## chalcopyrite AgInSe2, point defect Mg_Ag, substituted fraction x = 1/8
PBE results
substitution energy E_sub: -1.36 eV

## MnP-type PdGe(010) surface, 3.6 Å slab
PBEsol results
average nearest-neighbor distance ⟨d_NN⟩: 2.503 Å
film thickness (nucleus to nucleus): 2.697 Å
minimum atomic pair distance r_min: 2.503 Å

## t-HfO2(100) surface, 3.6 Å slab
LDA results
remark: doubtful: it includes the strain energy of another functional's geometry
γ_surf: 1.28 J/m²

## ScSb3Te6 [Cm], neutral Te vacancy (site 4 of 6), 30-atom cell
LAK results
calculated E_gap (HOMO-LUMO): 0.126 eV

## InGaAsBi(11-20) surface [No. 160], 11.0 Å slab
r2SCAN results
E_vac − E_CBM: 4.01 eV

## BeSnP2, (110) film, about 10 Å thick (on the ordered crystal's own axes), with As for the outermost P
LDA results
E_vac − E_CBM: 4.79 eV

## In2AlPAs2 [No. 156]
PBE results
remark: without LO-TO splitting
top zone-centre optical mode: 350 1/cm

## Li3LaCSe(11-20) surface [No. 156], 8.1 Å slab
AM05 results
remark: doubtful: it includes the strain energy of another functional's geometry
γ_surf: 0.65 J/m²

## Ag2F [No. 164], point defect O_F, substituted fraction x = 1/9
LDA results
substitution energy E_sub: 1.71 eV

## Sc2InN3 [No. 71]
PET-OMat-S (machine-learned potential) results
ScN–InN mixing energy (Fm-3m endmembers as reference): 39.59 meV/atom

## chalcopyrite CuGaS2, point defect H_i (q = 0), 32-atom supercell
PBEsol results
remark: doubtful: the moment doesn't fit the electron count, so bands are partly filled on this k-mesh
net spin magnetisation per cell: 0.778 μ_B
largest local magnetic moment (spin contribution): 0.144 μ_B

## PtBi2(100) surface [No. 139], 5.1 Å slab
PBEsol results
γ_surf: 0.81 J/m²

## TiNb2MoSi8 [No. 21], point defect Va_Nb (q = 0), 24-atom supercell
MS2 results
DOS within ~0.4 eV of E_F: 0.332 states/eV per atom

## CsBrF [I4/mmm], (110) surface, 9.1 Å film
PBEsol results
ionization potential (IP): 5.70 eV

## delta-GaSe [P63mc], sheet, 3 layers
PBE+D3(BJ) results
average electron effective mass: 0.13 m₀

## YScInN3 [No. 44], point defect H_i (q = 0), 30-atom supercell
r2SCAN results
displacement d_max of the most displaced host atom: 0.279 Å

## A-type Sc2O3(0001) surface, 5.5 Å slab
PBE results
calculated energy band gap: 3.98 eV
experimental value: bulk Sc2O3 (cubic, Ia-3): band gap 6.0 eV

## ordered Ga0.8Al0.2Sb [No. 44]
PBEsol results
transverse sound velocity v_t of the polycrystalline aggregate: 2.412 km s⁻¹
θ_D from elastic constants: 260.5 K

## MnZnTe2 [P-3m1]
PBE results
ΔE_f: -0.12 eV atom⁻¹

## MgBe4SSe4 [No. 44], point defect P_S, substituted fraction x = 1/5
r2SCAN+D3(BJ) results
net spin magnetisation per cell: 1 μ_B
largest local magnetic moment (spin contribution): 0.307 μ_B

## KO3Cl, (010)-cut slab, roughly 11 Å in thickness, outermost O sites occupied by S
PBEsol+D3(BJ) results
E_vac − E_CBM: 2.85 eV

## CsK3Pd2Cl8 [No. 69]
PBEsol results
average electron effective mass: 1.09 m₀

## NiZnGaBi [No. 156]
LDA results
cell volume per atom: 17.7 Å3/atom

## ZrAlC2(110) surface [No. 123], 11.4 Å slab
PBEsol results
calculated energy band gap: 0.00 eV

## ordered GaP0.6As0.4 [No. 8], point defect Va_Ga (q = 0) (site 1 of 5), vs. pure elements, 30 atoms/cell
MACE-MPA-0 (machine-learned potential) results
E_form: 2.34 eV

## H4NF [No. 186]
PBEsol0 results
calculated maximum bandgap in the neighbourhood of the Fermi energy: 8.861 eV
calculated E_gap (HOMO-LUMO): 8.861 eV

## Ca2In [Pnma], (010) surface, 5.3 Å film
WC results
remark: doubtful: it includes the strain energy of another functional's geometry
γ_surf: 0.72 J/m²

## Ni2PI [No. 8]
SevenNet-0 (machine-learned potential) results
cell volume per atom: 17.7 Å3/atom

## RuCo2(001) surface [No. 12], 11.4 Å slab
r2SCAN results
net magnetization: 1.50 μB/atom

## ordered SnS1.5Se0.5 [No. 8]
r2SCAN+D3(BJ) results
cell volume per atom: 23.9 Å3/atom

## Hf3C2N [No. 71]
PBEsol results
calculated energy band gap: 0.00 eV

## Cs3TeH [No. 221]
r2SCAN results
calculated energy band gap: 2.71 eV